Calculated properties

TiMoAuAl in Pmmm, Hf substituting for Ti, 1 in 8 / DFT-r2SCAN / lattice constant a 3.440 Å / lattice constant b 4.126 Å / lattice constant c 4.436 Å / mean distance from the doped site to its 12 nearest neighbours 2.875 Å / change in volume per atom 1.110 %
Mg3BN3 in P4/mmm, Ga substituting for B, 1 in 8 / DFT-HSE06 (remark: doubtful) / calculated widest gap near the Fermi level 1.016 eV
beta1-Cu3Al in Fm-3m, Ag substituting for Cu (next to 8 Cu), 1 in 24 / DFT-r2SCAN / density of states within about 0.4 eV of the Fermi level 0.264 states/eV per atom
monoclinic Au<sub>2</sub>Y<sub>3</sub>Ge<sub>4</sub>(110) in C2/m, monoclinic, 8.0 Å film / DFT (LDA) (remark: doubtful: it includes the strain energy of another functional's geometry) / surface energy 1.1 J/m²
monoclinic Pt<sub>4</sub>Co<sub>2</sub>Fe<sub>3</sub>(100) in C2/m, monoclinic, 7.9 Å film / DFT-r2SCAN / density of states within about 0.2 eV of the Fermi level 0.569 states/eV per atom / spin polarisation near the Fermi level -43.42 % / largest spin moment on one atom 3.272 μB
monoclinic Cu<sub>2</sub>LuLaO<sub>5</sub> in Cm, monoclinic / DFT-PBEsol / density of states within about 0.4 eV of the Fermi level 0.245 states/eV per atom
AgAuYMg, thin (110)-oriented layer, about 7 Å thick, with In for the outermost Ag / DFT-HSE06 / work function 3.8 eV
tetragonal MoNb<sub>2</sub> in I4/mmm, tetragonal / MACE-MPA-0 (machine-learned potential) / elastic constant C44 17.47 GPa / Poisson's ratio (Hill average) 0.412 / longitudinal speed of sound in a polycrystal 5.367 km/s / transverse speed of sound in a polycrystal 2.078 km/s / elastic Debye temperature 271.6 K
tetragonal AlRh<sub>2</sub>W in P4/mmm, tetragonal / OFR2 / density of states within about 0.4 eV of the Fermi level 0.385 states/eV per atom
YCoC in P42/mmc, N substituting for C, 1 in 8 / PBEsol+DMFT / largest lasting moment of a d shell in the paramagnet 0.838 μB / largest instantaneous moment of a d shell 1.614 μB
tetragonal Zn<sub>5</sub>Pd<sub>2</sub> in P4/mbm, tetragonal / DFT-PBEsol / density of states within about 0.4 eV of the Fermi level 0.351 states/eV per atom / shear modulus (Hill average) 39.42 GPa / Young's modulus (Hill average) 107.0 GPa / elastic constant C11 191.4 GPa / elastic constant C12 96.26 GPa / elastic constant C13 78.97 GPa
tetragonal InAgSe<sub>2</sub>, cobalt-on-indium substitution (Co<sub>In</sub>), 1 in 8 / PBEsol+SOC (remark: doubtful: the moment doesn't fit the electron count, so bands are partly filled on this k-mesh) / net spin moment of the cell 2.647 μB / largest spin moment on one atom 2.004 μB / largest orbital moment on one atom, in size 0.160 μB
orthorhombic CaSr<sub>5</sub> in Pmmn, orthorhombic / PET-OMat-S (machine-learned potential) / volume 53 Å³ per atom
TaNiP in Pnma, neutral B interstitial, 24-atom cell / DFT-r2SCAN / largest shift of a host atom 0.285 Å
AgCu19 in P-1, neutral Cu vacancy (site 9 of 10), 40-atom cell / DFT-HSE06 / density of states within about 0.4 eV of the Fermi level 0.225 states/eV per atom
monoclinic In<sub>3</sub>Lu<sub>3</sub>Te<sub>5</sub>Se in Cm, monoclinic / PET-OMAD-S (machine-learned potential) / volume 30 Å³ per atom
tetragonal Rh<sub>5</sub>Ge<sub>7</sub> in I4mm, tetragonal, silicon-on-germanium substitution (Si<sub>Ge</sub>) (site 1 of 3), 1 in 21 / DFT-r2SCAN / lattice constant a 8.011 Å / lattice constant c 6.033 Å / mean distance from the doped site to its 5 nearest neighbours 2.464 Å / change in volume per atom -0.405 %
trirutile NiSb<sub>2</sub>O<sub>6</sub>(100), 9.3 Å film / PET-OMat-S (machine-learned potential) / surface energy 1.2 J/m²
cubic CoNbGe(110) in F-43m, cubic, 18.0 Å film / r2SCAN+rVV10 / ionization potential 4.4 eV
monoclinic Cu<sub>2</sub>RuSc<sub>8</sub> in C2/m, monoclinic / DFT-r2SCAN / volume 20 Å³ per atom
Sr3Cu2Sn7 in P2/m, neutral Cu vacancy, 24-atom cell, from the pure elements / r2SCAN+D3(BJ)-ATM+SOC (remark: doubtful: it includes the strain energy of another functional's geometry) / formation energy 0.4 eV
WP2 in C2/m, Bi substituting for P (6-fold site), 1 in 24 / DFT-r2SCAN / substitution energy 3.3 eV
In5As2Sb3 in Cm, (010) surface, 6.7 Å film / HSE12 / calculated band gap 1.0 eV [experimental value: bulk InAs0.4Sb0.6 (alloy, F-43m): optical gap = 0.1 eV (298 K, approximate composition of gap minimum; may be raised by Moss-Burstein shift, optical absorption)]
tetragonal Ta<sub>2</sub>NiO<sub>6</sub> in P4<sub>2</sub>/mnm, tetragonal, bismuth-on-tantalum substitution (Bi<sub>Ta</sub>), 1 in 8 / DD-RSH-CAM / calculated widest gap near the Fermi level 3.590 eV / calculated gap between filled and empty levels 3.590 eV / net spin moment of the cell 8 μB / largest spin moment on one atom 1.852 μB